Q: What does HSE06 give for W_i in zinc-blende GaAs [F-43m, #216] (charge +1, spin 1/2, about C3v symmetry, nucleus: As with 4 Ga at 2.37 to 2.46 Å, 5.11 Å from the atom with the most spin)?
A: The ⁷⁵As nuclear quadrupole coupling constant is 45.1 MHz, the η_EFG is 0.00, the atomic spin population (Voronoi partitioning) is 0.031 electrons, the local s-channel spin population (PAW-sphere projection) is 0.003 electrons and the spin-up minus spin-down p occupation in the atom's PAW sphere is 0.018 electrons.